First-principles data

SnSi3 [P-4m2], +0.75% [110] uniaxial strain / HSE06@PBE / theoretical VBM–CBM gap 0.75 eV
K3SbS4 (potassium thioantimonate) [I-43m] / DFT-PBE / theoretical VBM–CBM gap 2.12 eV